Task: estimate the r2SCAN result for KAu4In6 in P-6m2.
Answer: K 3p orbital occupancy per atom 6.0, DOS-weighted average of E − EF over occupied K 3p states -14.85 eV, Au 5d orbital occupancy per atom 9.6, DOS-weighted average of E − EF over occupied Au 5d states -4.96 eV, In 5s orbital occupancy per atom 1.3 and DOS-weighted average of E − EF over occupied In 5s states -5.29 eV